Crystal & Theory & Remark & per-path rate constant for adatom exchange with a surface atom at 25 °C [s⁻¹] & per-path rate constant for adatom exchange with a surface atom at 100 °C [s⁻¹] & per-path rate constant for adatom exchange with a surface atom at 250 °C [s⁻¹] & per-path rate constant for adatom exchange with a surface atom at 400 °C [s⁻¹] \\
\hline
adsorbed Mo monomer on Cu(110) stretched biaxially by 1.5% & transition-state theory on RPBE with r2SCAN+rVV10's prefactor & not checked against measurements; the adatom is metastable, as it's lower once it enters or rearranges the surface; the prefactor is assumed, and may be tenfold off & 1.5e+09 & 6.2e+09 & 3e+10 & 7.2e+10 \\